Computed values

Task: estimate the r2SCAN result for polar orthorhombic (Pca21) Hf0.5Zr0.5O2 with Ce on 6.25% of the cation sites ((001) film at -1% biaxial strain, one quasi-random Hf15Zr15Ce2O64 cell, uniform polarization reversal through the tetragonal structure) (remark: not checked against measurements).
Answer: switching barrier 52.1 meV per formula unit, energy of the reversed state relative to the start, with the dopants left in place 2.8 meV per formula unit and spontaneous polarization (half the charge switched along c) 52.6 μC/cm²

Q: What does harmonic transition-state theory on RPBE//rev-vdW-DF2 give for the reaction CuCl* → Cu* + Cl* on Al-terminated θ-CuAl2(001) precovered with 21.9 Cu per nm² (supercell area of 1.46 nm²) (remark: the surface itself rearranges; the layer rearranges into a lower form than its reference; the layer has a lower arrangement that the search missed; the layer is metastable; no saddle was found on the path; may be too fast, as any rise to the separated fragments isn't counted; a reactant or product has no intact minimum)?
A: The log10 of the backward rate constant in s⁻¹ (300 °C, per site at unit coverages) is 10.5.